formula, symmetry, system, functional, remark, lowest optical phonon at the zone centre (negative if imaginary) [cm⁻¹]
CsIn4I5, R-3m, -, PBEsol0, -, 24.11
Cu2La4PdPt, "Pmm2, no. 25", -, PET-OMat-S (machine-learned potential), -, 28.35
Co2CuMo, "I4/mmm, no. 139", -, MACE-MPA-0 (machine-learned potential), -, 163.0
RuCuZn2, Fm-3m, -, PET-OMAD-S (machine-learned potential), -, 160.6
NaBe4Bi3, R-3m, -, SevenNet-l3i5 (machine-learned potential), doubtful: it relaxed to a cell whose proportions differ from the given one's by over 8%, 18.73
ErGa5Ni, "P4/mmm, no. 123", -, SevenNet-0 (machine-learned potential), -, 51.61
C2Cd2TaTi3, "P3m1, no. 156", -, PET-MAD-S 1.6 (machine-learned potential), -, 54.38
AuCuInZr, "F-43m, no. 216", -, PET-OMat-S (machine-learned potential), -, 102.1
S2SeSn2Zn, "Cmc2_1, no. 36", -, MACE-MPA-0 (machine-learned potential), -, 35.95
Ag2ScZn, "Fm-3m, no. 225", -, GGA-PBEsol, -, 97.64
Fe2AgMg3, P4/mmm, -, HSE06, doubtful, -125.2
MnSO4, Cmcm, "-3.6% biaxial strain in the (001) plane, other dimensions held", PET-OMat-S (machine-learned potential), -, 20.86